Calculated properties

C24H10F24N10Co2 (space group P-1) by vdW-DF-cx (remark: doubtful: it includes the strain energy of another functional's geometry) -> heat of formation -0.84 eV atom⁻¹
Ni3Ag3Ga2 (space group Pmmm) by DFT-LDA (remark: doubtful: it includes the strain energy of another functional's geometry) -> heat of formation -0.08 eV atom⁻¹
Ag3SO4F (space group P-43m), -3.6% biaxial strain in the (001) plane, other dimensions held by r²SCAN -> reciprocal of the direction-averaged inverse hole effective mass 1.303 m₀, E(ε) − E(0) 21.58 meV/atom, avg. in-plane stress (+ = tension) -7.101 GPa
Mg3Cd2ZnTe6 (space group P-4m2), +1% uniaxial strain along [001] by HSE12s -> calculated smallest valence-to-conduction band gap at the same k-point 2.377 eV
SrLaCu2Sn12 (space group I4/mmm) by AM05 -> calculated E_gap 0.00 eV
Hf6SnBi2 (space group P-62m), +3% uniaxial strain along [0001] by r²SCAN -> a 7.589 Å, unit-cell edge length c 4.166 Å, density 12.85 g/cm³, average nearest-neighbor distance 2.904 Å, minimum first-shell distance around Bi 2.919 Å, longest Bi–neighbour distance in the first coordination sphere 3.117 Å
Zn2HgS2Te (space group Cm), on the lattice of Cd2HgS2Te by TASK -> calculated E_gap 1.22 eV
SrPd2Sn2 (space group P4/nmm) by PET-MAD-S 1.6 (machine-learned potential) -> heat of formation -0.75 eV atom⁻¹
In3GaAs2Sb2 (space group Fmm2), +0.75% biaxial strain in the (001) plane by GGA-PBEsol -> volume 29.9 A^3/atom
LaAg2Si2 (space group I4/mmm) by r²SCAN -> calculated E_gap 0.00 eV
tantalum pentoxide (space group C2/m) by GGA-PBEsol -> reciprocal of the direction-averaged inverse hole effective mass 1.252 m₀
K2GeBr6 (space group I4/m) by PBEsol+D3 -> electron effective mass 0.47 m₀